crystal  space group  functional  result
BaMg2P2  I4/mmm  r²SCAN  E_hull 31 meV per atom; cohesive energy of the solid 3.55 eV/atom; ρ_calc 3.41 g/cm3
Fe2VSe4  Cm  r²SCAN shifted to the HSE06 gap  refractive index n for 589 nm light polarised nearly normal to the b–c plane 3.17; n (E ∥ b, λ = 589 nm) 3.47; refractive index at 5° from [001] at a wavelength of 589 nm 3.61
ThRh4B4  P42/nmc  r²SCAN  absorptive part ε2 of the interband dielectric function averaged from 800 to 2500 nm 37
Y3NiGa2  Pnma  r²SCAN  magnetization M 0.1 μ_B/atom
YRh4Ag  F-43m  r²SCAN  unscreened plasma frequency 4.62 eV; root-mean-square Fermi velocity 3.46 ×10⁵ m/s; ρλ 8.94 ×10⁻¹⁶ Ω m²
LaCu2SnSb  P4/nmm  r²SCAN  average QTAIM charge of La 1.54 e; average QTAIM charge of Cu -0.25 e; average QTAIM charge of Sn -0.27 e; average QTAIM charge of Sb -0.77 e
CsRbNa2Br4  P2/m  r²SCAN+rVV10  magnitude of the Rb quadrupole coupling constant 13.4 MHz; highest Rb NQR frequency 6.72 MHz
Li3Ag3P2S8  P1  r²SCAN shifted to the HSE06 gap  long-wavelength index of refraction 2.26; optical permittivity ε_opt 5.11; refractive index at 589 nm 2.36; static electronic birefringence 0.056; Δn at 589 nm 0.077; Abbe number (νd) 16